{"compound": "a-SiO₂ surface, OH coverage 4.1 nm⁻²", "system": "reaction O-H* + (O)2SiHCl* → (O)3SiH* + HCl (later ligand exchange; following O-H* + SiHCl3 → O-SiHCl2* + HCl and then O-H* + O-SiHCl2* → (O)2SiHCl* + HCl; the grafted Si is bonded to two O of the surface), 1.45 nm² simulation cell", "method": "ωB97M-V//r2SCAN+rVV10 with a CCSD(T) cluster correction", "remark": "r2SCAN+rVV10 missed its lab check on barriers; may be largely strain; one patch of a glass that a learned potential made", "energy barrier [eV]": 2.31, "reverse activation energy from the adsorbed products [eV]": 0.64}
{"compound": "slab of Si(111) in which every first-layer atom is bonded to one CH₃", "system": "etch step (*Si)3Si(CH3) + HF(g) → (*Si)3SiF + CH4(g) (HF replacing CH3), lateral cell size: 1.15 nm²", "method": "RPBE//r2SCAN+rVV10", "remark": "r2SCAN+rVV10 missed its lab check on barriers", "E_a (from the adsorbed state) [eV]": 2.35, "TS energy relative to isolated reactants [eV]": 2.33, "reverse activation energy relative to the adsorbed products [eV]": 3.92}